Simulation summary

crystal	space group	case	theory	remark	Ge 2p core-electron binding energy shift ΔCEBE referenced to defect-free bulk (initial-state model, mean of 3 atoms at a distance of 2.6 Å from the defect centre) [eV]	Ge 2p core-electron binding energy shift ΔCEBE referenced to defect-free bulk (initial-state model, mean of 3 atoms at a distance of 3.7 Å from the defect centre) [eV]	Ge 2p core-electron binding energy shift ΔCEBE referenced to defect-free bulk (initial-state model, mean of 3 atoms at a distance of 4.4 Å from the defect centre) [eV]	Ge 2p core-electron binding energy shift ΔCEBE referenced to defect-free bulk (initial-state model, mean of 2 atoms at a distance of 4.5 Å from the defect centre) [eV]	Ge 2p core-electron binding energy shift ΔCEBE referenced to defect-free bulk (initial-state model, mean of 3 atoms at a distance of 5.0 Å from the defect centre) [eV]
diamond-cubic Ge	Fd-3m	As on Ge's site next to P on Ge's site, at the measured lattice, charge 0	r²SCAN	such values missed their lab check; one k-point can split like atoms by about 0.3 eV	0.11	0.15	-0.14	0.03	-0.04